DFT results

DFT (r2SCAN) predicts that AsPd2Se(110) in P2_1/c, no. 14 has a surface energy per unit area of 0.54 J m⁻².

DFT (r2SCAN) predicts that Cu4S3Tl(103) in P4/mmm, no. 123 (remark: perhaps lowered by a distortion) has a surface energy per unit area of 0.23 J m⁻².

DFT (r2SCAN) predicts that potassium orthostannate(31-2) in P-1, no. 2 has a surface energy per unit area of 0.43 J m⁻².

DFT (r2SCAN) gives the (02-21) surface of Pt3S2 in R32 (remark: perhaps lowered by a distortion) a surface energy per unit area of 0.24 J m⁻².

DFT (r2SCAN) gives Pt5Rh2(112) in C2/m, no. 12 a surface energy per unit area of 1.80 J m⁻².

DFT (r2SCAN) predicts that the (201) surface of LuCuAsO in P4/nmm has a surface energy per unit area of 1.02 J m⁻².

DFT (r2SCAN) gives Ni5Sr2Zn5(100) in Cmmm, no. 65 (without spin polarization) a surface energy per unit area of 1.16 J m⁻².

DFT (r2SCAN) predicts that GeLaPt(112) in I4_1md, no. 109 has a surface energy per unit area of 1.01 J m⁻².

r2SCAN+rVV10 gives FeGe2Mn3(010) in Amm2, no. 38 a surface energy per unit area of 1.47 J m⁻².

DFT (r2SCAN) predicts that cubic NbO3Sr(210) has a surface energy per unit area of 1.41 J m⁻².

DFT (r2SCAN) predicts that Ag2HgS3SnTe(010) in P1, no. 1 has a surface energy per unit area of 0.27 J m⁻².

r2SCAN+rVV10 gives NiSc3Sn2(100) in Pnma, no. 62 a surface energy per unit area of 1.47 J m⁻².

r2SCAN+rVV10 gives HgPb2Sb2(01-18) in R-3m, no. 166 a surface energy per unit area of 0.52 J m⁻².

DFT (r2SCAN) predicts that the (10-11) surface of K4BeAs2 in R-3m has a surface energy per unit area of 0.23 J m⁻².

DFT (r2SCAN) predicts that Au2PdY(021) in Pmmn, no. 59 has a surface energy per unit area of 1.19 J m⁻².

r2SCAN+rVV10 gives CdGeIn2N4(001) in I-42m, no. 121 (remark: may be polar) a surface energy per unit area of 2.01 J m⁻².